In the lab, CsCdF3 (Pm-3m) shows a density of 5.639 g/cm³ (perovskite (cubic), 298 K, X-ray). At the r2SCAN level, cubic perovskite caesium cadmium fluoride shows a density ρ of 5.60 g/cm3, an energy relative to competing phases of -16 meV atom⁻¹ and a cohesion energy of 3.61 eV per atom.
When Au2Bi (Fd-3m) is measured, the density is 15.46 g/cm³ (maldonite, synthetic). According to r2SCAN+rVV10, Au2Bi (Fd-3m) has a density ρ of 15.77 g/cm3, an energy relative to competing phases of 14 meV atom⁻¹, a cohesion energy of 3.38 eV per atom and an electronic DOS g(E$_F$) of 0.21 per eV per atom.
At the r2SCAN level, cubic Br3 La3 Si1 (I4$_1$32) shows a density ρ of 4.91 g/cm3, an energy relative to competing phases of -41 meV atom⁻¹, a cohesion energy of 4.65 eV per atom and an electronic DOS g(E$_F$) of 0.41 per eV per atom.
According to r2SCAN, tetragonal Ag1 F1 Sr1 Te1 (P4/nmm) has a density ρ of 6.24 g/cm3, an energy relative to competing phases of -16 meV atom⁻¹ and a cohesion energy of 4.11 eV per atom.
At the r2SCAN level, tetragonal Mn1 Ni2 (P4/mmm) shows a density ρ of 8.38 g/cm3, an energy relative to competing phases of 21 meV atom⁻¹, a cohesion energy of 4.39 eV per atom and an electronic DOS g(E$_F$) of 0.47 per eV per atom.
According to r2SCAN, orthorhombic As2 Zr3 (Pnma) has a density ρ of 6.96 g/cm3, an energy relative to competing phases of -20 meV atom⁻¹, a cohesion energy of 5.76 eV per atom and an electronic DOS g(E$_F$) of 0.52 per eV per atom.
According to r2SCAN, monoclinic Hf3 N4 Y1 (C2/m) has a density ρ of 11.58 g/cm3, an energy relative to competing phases of 34 meV atom⁻¹, a cohesion energy of 7.21 eV per atom and an electronic DOS g(E$_F$) of 0.27 per eV per atom.
According to r2SCAN, Hf2NiAl3 (R-3m) has a density ρ of 8.56 g/cm3, an energy relative to competing phases of 17 meV atom⁻¹, a cohesion energy of 5.30 eV per atom and an electronic DOS g(E$_F$) of 0.63 per eV per atom.
According to r2SCAN+rVV10, monoclinic Al1 I3 Rb1 (P2$_1$/c) has a density ρ of 3.83 g/cm3, an energy relative to competing phases of 13 meV atom⁻¹ and a cohesion energy of 2.91 eV per atom.
At the r2SCAN level, YZr5N4 (C2/m) shows a density ρ of 6.59 g/cm3, an energy relative to competing phases of 76 meV atom⁻¹, a cohesion energy of 6.71 eV per atom and an electronic DOS g(E$_F$) of 0.37 per eV per atom.
At the r2SCAN+rVV10 level, monoclinic Ag1 I4 La1 O12 (Cc) shows a density ρ of 5.50 g/cm3, an energy relative to competing phases of 7 meV atom⁻¹ and a cohesion energy of 3.55 eV per atom.
According to r2SCAN, monoclinic Ba1 Bi2 Pt2 (P2$_1$/m) has a density ρ of 11.87 g/cm3, an energy relative to competing phases of -40 meV atom⁻¹, a cohesion energy of 4.29 eV per atom and an electronic DOS g(E$_F$) of 0.50 per eV per atom.
At the r2SCAN level, rhombohedral C26 Nb13 O1 V26 (R$\bar{3}$) (non-spin-polarized) shows a density ρ of 6.54 g/cm3, a cohesion energy of 6.75 eV per atom and an electronic DOS g(E$_F$) of 0.523 per eV per atom.
At the r2SCAN level, orthorhombic Al1 Ga1 N2 (Pmc2$_1$) shows a density ρ of 4.76 g/cm3, an energy relative to competing phases of 3 meV atom⁻¹ and a cohesion energy of 5.14 eV per atom.
At the r2SCAN+U level, Al2Mo3O12 (Pbcn) shows a density ρ of 3.42 g/cm3 and an energy relative to competing phases of -25 meV atom⁻¹.
According to r2SCAN, hexagonal P1 Ru1 Tm1 (P$\bar{6}$2m) has a density ρ of 10.22 g/cm3, an energy relative to competing phases of -13 meV atom⁻¹ and an electronic DOS g(E$_F$) of 0.26 per eV per atom.
According to r2SCAN, triclinic K1 Na1 O7 Se2 (P$\bar{1}$) has a density ρ of 3.32 g/cm3, an energy relative to competing phases of -10 meV atom⁻¹ and a cohesion energy of 3.64 eV per atom.
At the r2SCAN level, monoclinic Al1 F5 Sr1 (P2$_1$/c) shows a density ρ of 3.93 g/cm3, an energy relative to competing phases of -16 meV atom⁻¹ and a cohesion energy of 5.45 eV per atom.
According to r2SCAN, trigonal Al2 Pr1 Si2 (P$\bar{3}$m1) has a density ρ of 3.91 g/cm3, an energy relative to competing phases of 7 meV atom⁻¹ and an electronic DOS g(E$_F$) of 0.34 per eV per atom.
At the r2SCAN level, orthorhombic Cu1 O1 Y3 (Cmcm) shows a density ρ of 5.64 g/cm3, an energy relative to competing phases of 40 meV atom⁻¹, a cohesion energy of 5.17 eV per atom and an electronic DOS g(E$_F$) of 0.68 per eV per atom.
According to r2SCAN, orthorhombic Al1 Ir1 Y1 (Pnma) has a density ρ of 8.94 g/cm3, an energy relative to competing phases of -21 meV atom⁻¹, a cohesion energy of 5.96 eV per atom and an electronic DOS g(E$_F$) of 0.55 per eV per atom.
At the rev-vdW-DF2 level, orthorhombic Al1 Se3 Y1 (Cmc2$_1$) shows a density ρ of 4.26 g/cm3 and an energy relative to competing phases of 39 meV atom⁻¹.
At the r2SCAN level, triclinic Bi4 Li2 O12 Sr3 (P1) (non-spin-polarized) shows a density ρ of 7.10 g/cm3 and a cohesion energy of 4.32 eV per atom.
According to r2SCAN+U, triclinic F48 Ga7 Ti8 V1 (P$\bar{1}$) has a density ρ of 3.77 g/cm3 and an energy relative to competing phases of 0 meV atom⁻¹.
At the r2SCAN level, Sr2IrO4 (Pbam) shows a density ρ of 7.26 g/cm3, an energy relative to competing phases of 76 meV atom⁻¹, a cohesion energy of 5.28 eV per atom and an electronic DOS g(E$_F$) of 0.24 per eV per atom.
According to r2SCAN, hexagonal Al4 C4 Ge1 (P6$_3$mc) has a density ρ of 3.64 g/cm3, an energy relative to competing phases of 121 meV atom⁻¹ and a cohesion energy of 5.47 eV per atom.
According to r2SCAN, orthorhombic Ag1 Ga2 Mg5 (Pbam) has a density ρ of 3.96 g/cm3, an energy relative to competing phases of 43 meV atom⁻¹, a cohesion energy of 2.26 eV per atom and an electronic DOS g(E$_F$) of 0.34 per eV per atom.
According to r2SCAN+rVV10, hexagonal Cd5 Sn1 (P$\bar{6}$m2) has a density ρ of 8.49 g/cm3, an energy relative to competing phases of 72 meV atom⁻¹, a cohesion energy of 1.61 eV per atom and an electronic DOS g(E$_F$) of 0.29 per eV per atom.
According to r2SCAN, orthorhombic B4 Nb1 W2 (Immm) has a density ρ of 12.14 g/cm3, an energy relative to competing phases of 8 meV atom⁻¹, a cohesion energy of 7.27 eV per atom and an electronic DOS g(E$_F$) of 0.30 per eV per atom.
According to r2SCAN+rVV10, triclinic Ag8 Hg16 In7 Rh1 Se32 (P1) has a density ρ of 7.00 g/cm3, an energy relative to competing phases of 61 meV atom⁻¹, a cohesion energy of 2.62 eV per atom and an electronic DOS g(E$_F$) of 0.02 per eV per atom.
At the r2SCAN level, trigonal C36 Mo1 Si35 (P3m1) shows a density ρ of 3.34 g/cm3, an energy relative to competing phases of 53 meV atom⁻¹ and a cohesion energy of 6.40 eV per atom.
At the r2SCAN level, Tb2Tl (P63/mmc) (no spin) shows a density ρ of 10.25 g/cm3 and an electronic DOS g(E$_F$) of 1.521 per eV per atom.